Computed values

clean (010) face of orthorhombic NiSi (Pnma, shortest axis b), surface Ni atom (bonded to 4 Si, and to O of the adsorbate; 0.1 Å above the adsorbate-free surface's top heavy atom) beside intact adsorbed acetic acid, coverage 0.89 per nm² | RPBE ΔSCF on r2SCAN+rVV10 geometries (remark: its lab check passed, but had no case like this; the thin slab distorts; the surface is metastable, as it has a lower form; its calibration, in a metal, may not carry over; at best metastable, as a reacted form is lower) | Ni 2p3/2 binding energy (referenced to the Fermi level, calibrated to one measured line) 852.73 eV
bare NiAl (110) substrate, surface Ni atom (bonded to 6 Al and 4 Ni, and to Ta of the adsorbate; 0.1 Å below the adsorbate-free surface's top heavy atom) beside intact adsorbed TaF5, coverage 1.08 per nm² | r2SCAN ΔSCF on r2SCAN+rVV10 geometries (remark: its lab check passed, but had no case like this) | Ni 2p3/2 binding energy (referenced to the Fermi level, calibrated to one measured line) 853.39 eV | Ni 2p3/2 BE shift from the substrate signal 0.51 eV | initial-state Ni 2p3/2 chemical shift referenced to the substrate signal 0.48 eV | relaxation contribution to the Ni 2p3/2 chemical shift with respect to the substrate peak 0.03 eV